Computed values

## Hf(MeCp)2Me(OMe) adsorbed on bare TiN(100), molecular adsorption, coverage 0.56 nm⁻²
r2SCAN+rVV10 results
length of the shortest adsorbate-to-surface O-Ti bond: 2.41 Å
largest change in Hf-O bond length on adsorption: 0.111 Å
largest change in Hf-C bond length on adsorption: -0.036 Å
largest change in C-O bond length on adsorption: 0.031 Å

## H2O adsorbed on fluorinated anatase TiO2(001), with 4.7 terminal F per nm², coverage 0.78 per nm², intact
r2SCAN+rVV10 results
remark: the real surface's reconstruction is left out
length of the shortest adsorbate-to-surface O-Ti bond: 2.13 Å
shortest donor-H-to-acceptor distance in O-H···F hydrogen bonds from the adsorbate: 1.97 Å
largest change in O-H bond length on adsorption: 0.018 Å

## Ti(OEt)4 adsorbed on bare C54-TiSi2(001), molecular adsorption, coverage 0.64 nm⁻²
rev-vdW-DF2 results
remark: the thin slab distorts; the surface is metastable, as it has a lower form
length of the shortest adsorbate-to-surface O-Ti bond: 1.95 Å